First-principles data

LiCr3O8 (space group Pnnm), neutral Cr vacancy (4-fold site), 48-atom cell
functional: DFT (r2SCAN)
remark: not the ground state; doubtful
net spin magnetisation per cell: 8 μB

AuMnSn (space group F-43m), neutral Sn vacancy, 24-atom cell
functional: DFT (PBEsol)
remark: doubtful
spin polarization near the Fermi level: 8.67 %
net spin magnetisation per cell: 32.85 μB

C15 Mo2Zr, neutral V_Zr, 24-atom simulation cell, Zr-rich chemical potentials
functional: AM05
remark: doubtful: it includes the strain energy of another functional's geometry
formation enthalpy: 5.95 eV

Ti3O2 (space group R-3c), (10-11)-oriented surface, slab thickness = 6.3 Å
functional: DFT (r2SCAN)
remark: doubtful: it includes the strain energy of another functional's geometry
surface formation energy: 1.90 J/m2

rutile SnO2 (space group P42/mnm), neutral O vacancy, 24-atom cell
functional: DFT (LDA)
computed largest gap near E_F: 0.964 eV
computed HOMO-LUMO gap: 0.964 eV
observed: SnO2 (P42/mnm): band gap 3.7 eV (n-type)

Al2GaN3 (space group P-3m1), neutral N_i, simulation box of 24 atoms
functional: DFT (r2SCAN)
net spin magnetisation per cell: 1 μB
highest spin magnetic moment among all atomic sites: 0.223 μB

NiFe2Ru (space group P4/mmm), (110)-oriented surface, slab thickness = 6.3 Å
functional: DFT (PBE)
surface formation energy: 2.09 J/m2

Al6Co2RhRu3 (space group P2/m), (100)-oriented surface, slab thickness = 12.4 Å
functional: DFT (PBEsol)
work function Φ: 4.86 eV

SnTiSe4 (space group Imma), (110)-oriented surface, slab thickness = 10.4 Å
functional: DFT (PBE)
E_vac − E_VBM: 5.70 eV

AlGaSb2 (space group Pmc21), (010)-oriented surface, slab thickness = 7.5 Å
functional: DFT (r2SCAN)
surface formation energy: 0.56 J/m2

AlSb (aluminum antimonide) (space group Cmcm), (100)-oriented surface, slab thickness = 8.2 Å
functional: DFT (r2SCAN)
work function Φ: 4.48 eV
observed: AlSb (zincblende, F-43m): work function 4.86 eV

Zn2Cd3S4Te (space group I-4m2), neutral Cd vacancy (next to 4 S), 30-atom cell
functional: DFT (PBEsol)
average nearest-neighbor outward relaxation at the defect site: -0.116 Å
maximum host-atom displacement: 0.177 Å

In2Sc3N5 (space group C2/m)
functional: DFT (PBEsol)
remark: doubtful: it includes the strain energy of another functional's geometry
heat of formation: -1.16 eV atom⁻¹

In2Ga3P5 (space group R3m), (11-20) surface, 4.0 Å film
functional: PET-OMat-S (machine-learned potential)
surface formation energy: 0.49 J/m2

CuInTe2 (space group I-42d), (110) surface, 8.7 Å film
functional: DFT (PBE)
E_vac − E_VBM: 4.67 eV

H2CoO2 (space group C2/m), neutral H vacancy, 30-atom cell
functional: r²SCAN+rVV10
remark: doubtful: the moment doesn't fit the electron count, so bands are partly filled on this k-mesh
net spin magnetisation per cell: 0.671 μB
highest spin magnetic moment among all atomic sites: 2.979 μB